DFT results

HSE12s predicts that Zn2Sb [P6_3/mmc] has a DOS within ~0.2 eV of EF of 0.378 states/eV per atom. LDA predicts that MnFe2Rh [I4/mmm] has a DOS within ~0.2 eV of EF of 1.692 states/eV per atom, a Fermi velocity averaged over the Fermi surface of 2.975 10⁵ m/s, a spin polarization near the Fermi level of -0.84 % and a largest local spin magnetic moment μ_spin of 0.538 μB. r2SCAN predicts that Ag3BiS4 [I-42m] (constrained to the Ag3BiSe4 lattice) has a DOS within ~0.2 eV of EF of 0.396 states/eV per atom. LDA gives RuRh2Ag [P3m1] a DOS within ~0.2 eV of EF of 1.378 states/eV per atom and a Fermi velocity averaged over the Fermi surface of 2.934 10⁵ m/s. HISS predicts that W2IrPt [Cmmm] has a DOS within ~0.2 eV of EF of 0.386 states/eV per atom. LDA (VWN) gives MoPt [Pmma] (under +2.4% shear between [010] and [001]) a DOS within ~0.2 eV of EF of 0.749 states/eV per atom and a Fermi velocity averaged over the Fermi surface of 3.672 10⁵ m/s. PBEsol predicts that SrCu4P2 [R-3m] has a DOS within ~0.2 eV of EF of 0.243 states/eV per atom. PBEsol predicts that RuAuZn2 [P4/mmm] has a DOS within ~0.2 eV of EF of 0.399 states/eV per atom, a Fermi velocity averaged over the Fermi surface of 5.144 10⁵ m/s, a Hill-averaged shear modulus GH of 73.99 GPa, a Young's modulus (Voigt–Reuss–Hill average) of 195.5 GPa, an elastic tensor component C11 of 277.9 GPa and an elastic tensor component C12 of 124.0 GPa. rev-vdW-DF2 gives TaIr [Pnma] a DOS within ~0.2 eV of EF of 0.548 states/eV per atom. r²SCAN+rVV10 predicts that SrCa3Cu [Pm-3m] (constrained to the SrCa3Pt lattice) (remark: doubtful) has a DOS within ~0.2 eV of EF of 1.047 states/eV per atom. r2SCAN predicts that MoTiSiGe3 [C2] has a DOS within ~0.2 eV of EF of 0.398 states/eV per atom, a direction-averaged Drude plasma frequency of 3.000 eV and a direction-averaged ρλ of 22.52 10⁻¹⁶ Ω m². rVV10+SOC gives VPt2Se4Te2 [C2/m] a DOS within ~0.2 eV of EF of 0.579 states/eV per atom, a largest local spin magnetic moment μ_spin of 1.588 μB and a maximum on-site orbital magnetic moment (absolute value) of 0.067 μB. r²SCAN+D3(BJ) gives AsTe2 [C2/m] a DOS within ~0.2 eV of EF of 0.359 states/eV per atom. HISS+SOC predicts that ScZr3 [P-6m2] has a DOS within ~0.2 eV of EF of 0.690 states/eV per atom and a Fermi velocity averaged over the Fermi surface of 3.472 10⁵ m/s. LDA gives YCuP2 [I-4m2] a DOS within ~0.2 eV of EF of 0.256 states/eV per atom and a Fermi velocity averaged over the Fermi surface of 4.796 10⁵ m/s. r2SCAN gives IrRe3 [Pm-3m] a DOS within ~0.2 eV of EF of 0.705 states/eV per atom, a Fermi velocity averaged over the Fermi surface of 5.797 10⁵ m/s, a direction-averaged Drude plasma frequency of 7.903 eV and a direction-averaged ρλ of 5.879 10⁻¹⁶ Ω m². r²SCAN-L gives V7Cr [I4/mmm] (+3% equibiaxial strain in (001)) a DOS within ~0.2 eV of EF of 1.684 states/eV per atom, a total energy per atom referenced to zero strain of 18.52 meV/atom and a ⟨σ∥⟩ (tension positive) of 6.873 GPa. r2SCAN predicts that D022 niobium trialuminide [I4/mmm] (-0.8% equibiaxial strain in (110)) has a DOS within ~0.2 eV of EF of 0.144 states/eV per atom, a total energy per atom referenced to zero strain of 2.236 meV/atom and a ⟨σ∥⟩ (tension positive) of -2.910 GPa. LAK predicts that BaLa2O2 [I4/mmm] has a DOS within ~0.2 eV of EF of 0.810 states/eV per atom. WC predicts that In5N2As3 [R3m] (at 3 gigapascals) has a DOS within ~0.2 eV of EF of 0.097 states/eV per atom. r2SCAN gives titanium monofluoride [R-3m] ((0001)-plane biaxial strain: +2%, cell clamped out of plane) (remark: doubtful: the average over energy may be far from the value at the Fermi level itself, and can even change the other way) a DOS within ~0.2 eV of EF of 0.397 states/eV per atom and a Fermi velocity averaged over the Fermi surface of 1.165 10⁵ m/s. optB86b-vdW gives Ga5N2PSbAs [Cm] a DOS within ~0.2 eV of EF of 0.109 states/eV per atom. optB86b-vdW gives IrRhZnGa [F-43m] (+3% biaxial strain in the (110) plane, other dimensions held) a DOS within ~0.2 eV of EF of 0.280 states/eV per atom, a Fermi velocity averaged over the Fermi surface of 8.179 10⁵ m/s, a total energy per atom referenced to zero strain of 33.14 meV/atom and a ⟨σ∥⟩ (tension positive) of 12.31 GPa. LDA predicts that Tl3BiTe4 [I4/mmm] has a DOS within ~0.2 eV of EF of 0.515 states/eV per atom.